optB88-vdW predicts that orthorhombic N₅Ta₃ (Cmcm, No. 63) has a calculated direct band gap of 1.409 eV. GGA-PBEsol predicts that a neutral vacant S site in hexagonal S₂Se₂TaW (P6̄m2, No. 187) (24-atom simulation cell) has a mean density of states in a window of roughly ±0.4 eV centred on EF of 0.450 states/eV per atom.